DFT results

CaIrGa5 in P4/mmm by DFT-r2SCAN => electronic DOS at the Fermi energy 0.28 per eV per atom
FrLiMgPo2 in I-4m2 by r2SCAN+rVV10 => shortest Li–Po distance 2.90 Å, shortest Mg–Po distance 2.90 Å, shortest Fr–Po distance 4.08 Å
Sm3BiO7 in Cmcm by r2SCAN shifted to the HSE06 gap => static refractive index n(0) 2.07, high-frequency dielectric constant ε_∞ 4.29, real part of the complex refractive index at 589 nm 2.15, optical birefringence (λ → ∞) 0.048, refractive-index anisotropy at 589 nm 0.051, Abbe value 17
Au4Sb in I4/m by DFT-r2SCAN => electronic DOS at the Fermi energy 0.26 per eV per atom
Cu2AlGeS4 in I-42m by DFT-r2SCAN => shortest Al–S distance 2.26 Å, shortest Cu–S distance 2.29 Å, shortest Ge–S distance 2.45 Å
AsO2 in P-1 by r2SCAN+rVV10 => bulk modulus 35 GPa
Nb4VW3 in Pmmn by DFT-r2SCAN => heat of formation -0.02 eV atom⁻¹
Mn(C4H4N2)2(SeCN)2 in C2/m by r2SCAN+rVV10 => mean Bader charge on manganese atoms 1.54 e, mean Bader charge on carbon atoms 0.59 e, mean Bader charge on nitrogen atoms -1.38 e, mean Bader charge on hydrogen atoms 0.11 e, mean Bader charge on selenium atoms -0.01 e
K3Ba2AmO6 in C2/m by DFT-r2SCAN => valence band effective density of states N_v at 300 K 6.9e+20 per cm³, energy separation to the next valence band of the same spin 0.00 eV, energy distance to the opposite-spin VBM 0.93 eV
LaMg10Pd2 in Fmmm by DFT-r2SCAN => λ at the reflectance dip 390 nm, reflectance at the local minimum of the reflection spectrum 59 %
Mg17MnAl11 in Cm by DFT-r2SCAN => mean Mg Bader volume 8.2 Å3, mean Mn Bader volume 37.8 Å3, mean Al Bader volume 35.5 Å3
C15H18ClF2NO in C2 by r2SCAN+rVV10 => shortest H–Cl distance 1.97 Å